DFT results

Formula; System; Theory; Remark; Molecular adsorption energy (negative if bound) [eV]
clean Mo(110) surface; "bis(ethylbenzene)molybdenum adsorbed on a full inhibitor layer of pyridine (bound by pyridine → C5H4N* + ½ H2; 4.6 per nm²), simulation cell cross-section 1.54 nm²"; rev-vdW-DF2//r2SCAN+rVV10; "not checked against measurements; a structure isn't fully relaxed"; -0.67
a-SiO2 slab with 4.1 surface OH per nm²; "tricarbonyl(trimethylenemethane)ruthenium adsorbed on a full inhibitor layer of trimethoxy(propyl)silane (bound by Si(nPr)(OMe)3 + H* → SiC5H13O2* + CH4O; 2.8 per nm²), simulation cell cross-section 1.45 nm²"; optB88-vdW//r2SCAN+rVV10; "not checked against measurements; one patch of a glass that a learned potential made; the slab has a lower form"; -0.62
non-crystalline Si3N4 with 4.3 surface NH2 and 4.3 surface NH per square nanometer; "bis(acetylacetonato)dioxomolybdenum adsorbed on a full inhibitor layer of acetic acid (bound by AcOH + NH2* → C2H3O2* + NH3; 4.3 per nm²), simulation cell cross-section 1.16 nm²"; optB88-vdW//r2SCAN+rVV10; "not checked against measurements; one patch of a glass that a learned potential made; the slab has a lower form"; -1.26
clean Ru(0001) surface; "RuO4 adsorbed on a full inhibitor layer of trimethylamine (bound by NMe3 → C3H8N* + ½ H2; 3.2 per nm²), simulation cell cross-section 1.57 nm²"; optB88-vdW//r2SCAN+rVV10; not checked against measurements; -3.90
a-HfO2 slab with 6.7 surface OH per nm²; "tricarbonyl(trimethylenemethane)ruthenium adsorbed on a full inhibitor layer of butylphosphonic acid (bound by BuPO3H2 + OH* → PC4H10O3* + H2O; 3.3 per nm²), less one molecule per cell,, simulation cell cross-section 1.19 nm²"; HSE06-D3(BJ)//r2SCAN+rVV10; "not checked against measurements; one patch of a glass that a learned potential made"; -0.86
clean W(110) surface; "tetrakis(dimethylamido)zirconium adsorbed on a full inhibitor layer of bis(dimethylamino)dimethylsilane (bound by SiMe2(NMe2)2 → SiC4H12N* + C2H6N*; 1.3 per nm²), less one molecule per cell,, simulation cell cross-section 1.48 nm²"; r2SCAN+rVV10; "not checked against measurements; its electronic state is in doubt"; -2.53
a-Al2O3 slab with 7.2 surface OH per nm²; tricarbonyl(2,3-dimethylbutadiene)ruthenium adsorbed, simulation cell cross-section 1.11 nm²; ωB97M-V//r2SCAN+rVV10; "not checked against measurements; one patch of a glass that a learned potential made; the slab has a lower form"; -1.01
clean Cu(111) surface; "tricarbonyl(trimethylenemethane)ruthenium adsorbed on a full inhibitor layer of diethyl sulfide (bound by Et2S → C4H9S* + ½ H2; 2.7 per nm²), simulation cell cross-section 1.48 nm²"; r2SCAN+rVV10; not checked against measurements; -0.40